a-In-Ga-O (cation ratio In:Ga = 1:2), O atom (bonded to 1 In and 3 Ga; 2.81 Å from the defect) at interstitial H (charge -1; as H on metal; nearest metals Ga at 1.5 Å, Ga at 2.2 Å, Ga at 2.8 Å, Ga at 3.1 Å and Ga at 3.7 Å) by DFT (r2SCAN) (remark: such values missed their lab check; a learned potential made the glass; usually not the lowest form at this charge; includes a lasting rearrangement of the glass) => quadrupole coupling C_Q of ¹⁷O -1.75 MHz, field-gradient asymmetry η 0.54
Si-terminated NiSi2(111) surface with one Si atom at 3.0 Å depth replaced by Ru, Ru relaxes off the site by rev-vdW-DF2 => height of Ru above the clean surface's top atoms -2.27 Å, displacement of Ru from the lattice site 2.37 Å, distance from Ru to the nearest Si 2.40 Å, distance from Ru to the nearest Ni 2.68 Å, Bader charge of Ru -0.71 e, largest displacement of a host atom 0.29 Å